Computed values

compound, space group, system, functional, result, lab value
Ge7C, P3m1, -, PET-OMat-S (machine-learned potential), atomic volume 21 A^3/atom, -
rutile GeO2, -, -0.5% biaxial strain in the (001) plane, PBEsol, unit-cell edge length a 4.405 angstrom; c-axis length 2.896 angstrom; density 6.184 g/cm^3; average nearest-neighbor distance ⟨d_NN⟩ 1.886 angstrom; shortest O–neighbor distance in the first coordination shell 1.886 angstrom; maximum first-shell O–neighbour separation r_max 1.906 angstrom, "unstrained GeO2 (rutile, P42/mnm): a = 4.395, c = 2.859 Å; unstrained GeO2 (tetragonal, P42/mnm): density = 6.239 g/cm³ (298 K)"